Calculated properties

compound & space group & theory & result \\
\hline
ZrPd$_6$Si$_4$ & #187 & r²SCAN & CIELAB lightness L* 75; color coordinate a* 0.00; CIELAB b* (+ yellow, − blue) 1; chroma (C*$_{ab}$) 1 \\
Sr$_2$NiTaO$_6$ & #87 & r2SCAN+U & incompressibility 159 GPa \\
Sc$_2$PtIn & #123 & r²SCAN & reflectivity for light of wavelength 450 nm 41 %; reflectivity for light of wavelength 550 nm 46 %; reflectivity for light of wavelength 633 nm 50 %; reflectivity for light of wavelength 650 nm 51 % \\
Ti$_4$AlC$_2$Se & #187 & r²SCAN & per-atom electron population of the occupied Ti(3d) states 2.8; centre of gravity of the occupied Ti 3d states with respect to the Fermi energy -2.56 eV; per-atom electron population of the occupied Al(3p) states 2.3; centre of gravity of the occupied Al 3p states with respect to the Fermi energy -2.35 eV; per-atom electron population of the occupied C(2p) states 3.4; centre of gravity of the occupied C 2p states with respect to the Fermi energy -3.49 eV \\
LuPt2Si2 & I4/mmm & r²SCAN & unscreened Drude plasma energy 5.18 eV; minimum unscreened plasma energy over polarizations 4.80 eV; lowest plasmon energy 17.06 eV; Q$_{LSP}$ (−ε′/ε″) at 633 nm 0.30; opaque-surface solar absorptance α$_{sol}$ 41 %; visible light transmittance of a 10 nm film 33 % \\
MnPt6Al & P4/mmm & r²SCAN & m(Mn) 4.08 μ_B \\
RbBBr$_4$ & #31 & r2SCAN+rVV10 shifted to the HSE06 gap & refractive index n$_a$ at 589 nm 1.74; RI at 589 nm (along b) 1.75; refractive index n in the crystallographic c direction at λ = 589 nm 1.76 \\
CaCr$_2$Se$_4$ & #10 & r²SCAN & bandgap pressure coefficient α$_P$ 37.9 meV/GPa; calculated V(dE_g/dV) -2.05 eV; calculated direct-gap volume deformation potential a$_V$ -1.90 eV; log-log slope of magnetic moment versus volume 0.36; bulk modulus B 54.1 GPa \\
TaNiIr$_2$ & #123 & r²SCAN & magnitude of e²qQ/h at the Ni site 0.364 MHz; highest Ni NQR frequency 0.182 MHz \\
SnNbS$_2$ & #194 & r²SCAN & incompressibility 76 GPa \\
Rb$_2$TeS$_4$ & #12 & r2SCAN+rVV10 & zz component of the S electric-field-gradient tensor in its principal axis system 23.0 ×10²¹ V/m²; EFG asymmetry parameter η at the S site 0.69; magnitude of e²qQ/h at the S site 38.6 MHz; highest S NQR frequency 20.8 MHz \\
NdZn$_2$ & #74 & r²SCAN & interband contribution to ε$_2$ at 3 eV 11; interband contribution to ε$_2$ at 5 eV 7.3 \\